Formula  Symmetry  Functional  Shear modulus [GPa]  Young's modulus [GPa]
Ca3C24F2  P6/mmm  r2SCAN+rVV10  90  224
vanadium molybdenum carbide VMo3C3  Pm-3m  DFT (r2SCAN)  206  510